DFT results

At the SevenNet-0 (machine-learned potential) level, InPd6Au in P4/mmm shows a bulk modulus K of 145 GPa. According to PET-OMAD-S+D3(BJ) (machine-learned potential), omeiite (OsAs2) in Pnnm has a bulk modulus K of 178 GPa. At the PET-OMAD-S (machine-learned potential) level, sodium hexafluoroarsenate(V) in Fm3̄m, #225 (at the lattice parameters of NaSbF₆) shows a bulk modulus K of 10 GPa. According to PBEsol, germanium has a bulk modulus K of 67 GPa. Experiment gives it a bulk modulus of 74.9 GPa (298 K). At the PET-OMat-S (machine-learned potential) level, Cs₂ZnSnI₆ in P4/m, #83 shows a bulk modulus K of 18 GPa. At the PET-OMat-S (machine-learned potential) level, SrAsFeMnO6 in R3 (remark: not the ground state) shows a bulk modulus K of 94 GPa. At the PET-MAD-S 1.6 (machine-learned potential) level, CdAlS₂F in P4/mmm, #123 (at the lattice parameters of PbAlS₂F) shows a bulk modulus K of 66 GPa. According to MACE-MPA-0 (machine-learned potential), Nb2Si3C5 in R3m has a bulk modulus K of 186 GPa. At the rev-vdW-DF2 level, NbSe2 in P-3m1 (on the lattice of NbS2) shows a bulk modulus K of 99 GPa. When unstrained NbSe2 (P63/mmc) is measured, the bulk modulus is 41 GPa. According to revPBE, SnSi₂Ge₃ in P3m1, #156 has a bulk modulus K of 58 GPa. At the MEAM (force field) level, MnCoNi₂ in Pmmm, #47 shows a bulk modulus K of 182 GPa. According to optB88-vdW, WMoSe4 in P-6m2 has a bulk modulus K of 48 GPa. At the rigid-ion Morse (force field) level, Sr₃ZrTi₂O₉ in Cmmm, #65 shows a bulk modulus K of 171 GPa. According to SevenNet-0 (machine-learned potential), MnVO₄ in Cmmm, #65 has a bulk modulus K of 151 GPa. According to PBE+D3(BJ), TaMoS₂Se₂ in P6̄m2, #187 has a bulk modulus K of 56 GPa. According to PBE, Ba₂TiSnO₆ in P4/mmm, #123 has a bulk modulus K of 147 GPa.